DFT results

## CsLiZnF6 in P312, on the lattice of CsLiHgF6
hybrid DFT (HSE06) results
mean density of states in a window of roughly ±0.2 eV centred on EF: 0.963 states/eV per atom

## Cu1 Pt1 Sn8 in No. 21
HISS results
mean density of states in a window of roughly ±0.2 eV centred on EF: 0.305 states/eV per atom

## Ga1 Pd1 Y2 in No. 123
v2-sregTM results
mean density of states in a window of roughly ±0.2 eV centred on EF: 0.568 states/eV per atom
average Fermi velocity: 4.212 10⁵ m/s

## Ir1 Ru1 in No. 129
DFT (r2SCAN) results
mean density of states in a window of roughly ±0.2 eV centred on EF: 0.852 states/eV per atom
average Fermi velocity: 6.667 10⁵ m/s
directionally averaged bare plasma frequency: 9.648 eV
in-plane Drude plasma frequency: 9.941 eV
ħω_p,c: 9.033 eV
product of resistivity and electron mean free path, averaged over directions: 4.237 10⁻¹⁶ Ω m²

## Ga1 Hf1 Pt6 in No. 123
DFT (r2SCAN) results
mean density of states in a window of roughly ±0.2 eV centred on EF: 0.507 states/eV per atom

## Cu2 Ti1 Zn1 in No. 225, lattice fixed to that of ZrCu₂Zn
DFT-PBEsol results
mean density of states in a window of roughly ±0.2 eV centred on EF: 0.477 states/eV per atom
average Fermi velocity: 4.103 10⁵ m/s
G_VRH: 39.55 GPa
Young's modulus (Voigt–Reuss–Hill average): 102.7 GPa
stiffness matrix element C11: 105.8 GPa
stiffness matrix element C12: 74.59 GPa

## V3WSi2C2 in P3m1
r²SCAN+SOC results
mean density of states in a window of roughly ±0.2 eV centred on EF: 0.557 states/eV per atom

## orthorhombic NiGe in No. 62, +3% [010] uniaxial strain
SOGGA11 results
mean density of states in a window of roughly ±0.2 eV centred on EF: 0.384 states/eV per atom
uniaxial stress (tension positive): 2.174 GPa

## Al1 C2 In1 Nb4 in No. 187
HISS results
mean density of states in a window of roughly ±0.2 eV centred on EF: 0.346 states/eV per atom

## Fe4 Pd1 V1 in No. 216, lattice fixed to that of NbFe₄Pd
DFT-PBEsol results
remark: doubtful
mean density of states in a window of roughly ±0.2 eV centred on EF: 0.982 states/eV per atom
spin polarisation near the Fermi level: -8.47 %
maximum site-projected spin moment: 1.897 μ_B

## Cd1 Cu1 F1 Te1 in No. 129
DFT (r2SCAN) results
mean density of states in a window of roughly ±0.2 eV centred on EF: 0.228 states/eV per atom

## N4 Nb1 Ti1 Zr2 in No. 156
hybrid DFT (HSE06) results
mean density of states in a window of roughly ±0.2 eV centred on EF: 0.326 states/eV per atom

## Mo1 N2 W2 Zr1 in No. 38
DFT-PBEsol results
mean density of states in a window of roughly ±0.2 eV centred on EF: 0.611 states/eV per atom
directionally averaged bare plasma frequency: 2.805 eV
product of resistivity and electron mean free path, averaged over directions: 19.21 10⁻¹⁶ Ω m²

## As1 Cu2 P1 Si2 Ta2 in No. 99, lattice fixed to that of Zr₂Cu₂Si₂AsP
DFT (LDA) results
mean density of states in a window of roughly ±0.2 eV centred on EF: 0.431 states/eV per atom

## Ga1 P1 in No. 194
MS-B86bl results
mean density of states in a window of roughly ±0.2 eV centred on EF: 0.345 states/eV per atom
average Fermi velocity: 7.619 10⁵ m/s
energy relative to zinc blende: 485.2 meV/atom

## Ca1 Cu2 Hf1 in No. 123
r²SCAN+rVV10 results
mean density of states in a window of roughly ±0.2 eV centred on EF: 0.675 states/eV per atom
average Fermi velocity: 3.786 10⁵ m/s

## Al1 Sn1 Y6 in No. 123, lattice fixed to that of Sc₆AlSn
DFT-PBEsol results
mean density of states in a window of roughly ±0.2 eV centred on EF: 0.940 states/eV per atom

## Cd3 S2 Se1 in No. 71
DFT-PBEsol results
mean density of states in a window of roughly ±0.2 eV centred on EF: 0.172 states/eV per atom

## W3Mo5 in P4mm
AM05 results
remark: doubtful
mean density of states in a window of roughly ±0.2 eV centred on EF: 0.509 states/eV per atom

## Ir in No. 166
DFT-PBEsol results
mean density of states in a window of roughly ±0.2 eV centred on EF: 1.048 states/eV per atom
average Fermi velocity: 5.449 10⁵ m/s

## F1 Ti1 in No. 166
DFT (LDA) results
remark: doubtful: the average over energy may be far from the value at the Fermi level itself, and can even change the other way
mean density of states in a window of roughly ±0.2 eV centred on EF: 0.338 states/eV per atom
average Fermi velocity: 1.633 10⁵ m/s

## MoNi5 in Cmmm
vdW-DF-C09 results
mean density of states in a window of roughly ±0.2 eV centred on EF: 0.932 states/eV per atom

## Al1 W2 in No. 139
OFR2 results
mean density of states in a window of roughly ±0.2 eV centred on EF: 0.727 states/eV per atom
average Fermi velocity: 3.786 10⁵ m/s

## CTe in P213
rVV10 results
remark: doubtful
mean density of states in a window of roughly ±0.2 eV centred on EF: 0.434 states/eV per atom

## Ag3 Al1 in No. 194
DFT (r2SCAN) results
mean density of states in a window of roughly ±0.2 eV centred on EF: 0.286 states/eV per atom

## Cu1 Mo1 Pt2 in No. 123
MS-B86bl results
mean density of states in a window of roughly ±0.2 eV centred on EF: 0.494 states/eV per atom
average Fermi velocity: 5.662 10⁵ m/s

## Mn3 Nb2 V1 in No. 123, lattice fixed to that of TaNb₂Mn₃
DFT (r2SCAN) results
mean density of states in a window of roughly ±0.2 eV centred on EF: 0.309 states/eV per atom

## WPd3 in I4/mmm, +1% uniaxial strain along [110]
DFT-PBEsol results
mean density of states in a window of roughly ±0.2 eV centred on EF: 0.667 states/eV per atom
average Fermi velocity: 3.849 10⁵ m/s
elastic strain energy: 1.367 meV/atom
uniaxial stress (tension positive): 2.897 GPa

## Al1 Nb1 Ni1 Ru1 in No. 119, under 2 GPa
DFT-PBEsol results
mean density of states in a window of roughly ±0.2 eV centred on EF: 0.659 states/eV per atom
average Fermi velocity: 2.337 10⁵ m/s

## TaRuNiCu in Pmmm, -2.4% biaxial strain in the (001) plane, other dimensions held
DFT-PBEsol results
mean density of states in a window of roughly ±0.2 eV centred on EF: 0.182 states/eV per atom
average Fermi velocity: 4.279 10⁵ m/s
elastic strain energy: 29.89 meV/atom
mean in-plane normal stress in the tension-positive convention: -16.32 GPa

## Be2 Bi1 Ge2 Sb3 in No. 5, lattice fixed to that of Be₂Si₂BiSb₃
TM results
mean density of states in a window of roughly ±0.2 eV centred on EF: 0.029 states/eV per atom

## C1 Ge2 Si1 in No. 115, +2.25% [110] uniaxial strain
DFT (LDA) results
mean density of states in a window of roughly ±0.2 eV centred on EF: 0.062 states/eV per atom
elastic strain energy: 3.579 meV/atom
uniaxial stress (tension positive): 3.442 GPa